Calculated properties

Compound, Space group, Functional, Ordinary-ray index of refraction at a wavelength of 589 nm, RI at 589 nm (along c), expt.
γ-GaSe, R3m, r2SCAN+rVV10 shifted to the HSE06 gap, 2.89, 2.92, "GaSe (phase not stated): refractive index 2.814 (at 3390 nm, in the basal plane), refractive index 2.46 (single crystal, at 5300 nm, along c, 293 K)"